Simulation summary

K3CeY3Te8 (space group R-3m, rhombohedral) | r2SCAN+rVV10 | calculated least direct gap: 0.62 eV | calculated band gap with spin-orbit coupling: 0.43 eV
Cs3InCl4 (space group Cmcm) | r2SCAN+rVV10 | calculated least direct gap: 3.69 eV
TlBa2RuO6 (space group C2/m, monoclinic) | HSE | calculated least direct gap: 1.75 eV
Na2MnSe3 (space group C2/m) | r²SCAN | calculated least direct gap: 0.82 eV
C12H24S4 (space group P2_1, monoclinic) | HSE | calculated least direct gap: 5.42 eV | calculated band gap with spin-orbit coupling: 5.42 eV
Na2PaU2Se6 (space group C2/m, monoclinic) | r2SCAN+rVV10 | calculated least direct gap: 0.28 eV | calculated band gap with spin-orbit coupling: 0.07 eV
KPmIn2I6 (space group R3, rhombohedral) | HSE (remark: 4f levels left out) | calculated least direct gap: 3.11 eV | calculated band gap with spin-orbit coupling: 2.96 eV | calculated least direct gap with spin-orbit coupling: 3.03 eV
LaAu5S4 (space group P-1, triclinic) | HSE | calculated least direct gap: 1.77 eV | calculated band gap with spin-orbit coupling: 1.51 eV | calculated least direct gap with spin-orbit coupling: 1.66 eV